* IrSb (213̄0) surface in P6₃/mmc, No. 194: PBEsol work function φ 4.86 eV
* Ba₃Dy₂Ag₂O₅Te₂ in Cmc2₁, No. 36: HSE06 (remark: 4f levels left out) computed electronic band gap 2.64 eV
* Na₂MgMnF₆ in R3, No. 146: r²SCAN+U (remark: the magnetic order is undecided) largest site-resolved magnetic moment 4.24 μB, saturation magnetisation μ_0M_s 0.48 T, energy change from FM to the most stable non-FM ordering 0.0 meV per magnetic atom
* CaV₂O₆ in C2/m, No. 12, temperature: 300: Boltzmann equation in PET-MAD, on a structure that the potential relaxed and DFT didn't average κL at 300 K (MLIP, BTE) 3.08 W/(m·K), lattice thermal conductivity (LTC) along the highest-LTC direction, MLFF-based BTE, 300 K 5.13 W/(m·K), lowest directional lattice thermal conductivity at 300 K from the Boltzmann transport equation with a machine-learning interatomic potential 1.55 W/(m·K), κL,max/κL,min at 300 K (MLIP, BTE) 3.32, mean phonon thermal conductivity κph at 300 K for isotopically pure material (Boltzmann transport, machine-learned force field) 3.09 W/(m·K), average phonon linewidth-to-frequency ratio at 300 K from the Boltzmann transport equation with a machine-learned interatomic potential 5.44 %
* TiFeRuSi in P4/nmm, No. 129: r2SCAN magnetic moment 0.00 Bohr magnetons per atom
* AgMgBeAlTe₄ in I4̄, No. 82: r2SCAN electronic part of the relative permittivity at the r²SCAN level 6.69
* BaPbTi₂O₆ in P3m1, No. 156: r²SCANh E_form -2.97 eV/atom
* Sr₄CdSi₇ in C2, No. 5: r2SCAN bulk modulus 55 GPa
* CsRbBi₂ in P2₁2₁2₁, No. 19: r2SCAN computed electronic band gap 0.55 eV
* NaAl₄W₃Re₄O₂₇ in Pc, No. 7: r2SCAN G 87 GPa, modulus of elasticity 215 GPa
* Li5Ni4GaTi2O12 in C2, (021) surface: r2SCAN (remark: may be polar) surface energy γ 1.38 J/m^2
* Ca3YO4 in I4/mmm: r2SCAN cell volume per atom 13.7 Å³/atom